| Crystal | Symmetry | Method | Remark | E_form [eV atom⁻¹] |
|---|---|---|---|---|
| Zn2Sn2PBiSb2 | C2 | WC | doubtful: it includes the strain energy of another functional's geometry | -0.02 |
| CoAl6Ge2 | P-62m | r²SCAN | - | -0.11 |
| Sr3In2As4 | C2/m | r²SCAN | - | -1.02 |
| La3Au4Sn2 | C2/m | PET-OMat-S (machine-learned potential) | - | -0.85 |
| SrCa2MgAu4 | R-3m | HSE | doubtful: it includes the strain energy of another functional's geometry | -0.64 |
| ordered Mn3Si0.25Ge0.75 | Pm-3m | r²SCAN | doubtful: the cells may be in different spin or electronic states, so their differences needn't come from the stated change | -0.01 |
| ordered BaS0.5Te0.5 | Pmmn | GGA-PBEsol | - | -1.93 |
| MoCoGa | I4mm | r2SCAN+rVV10 | doubtful: it includes the strain energy of another functional's geometry | -0.08 |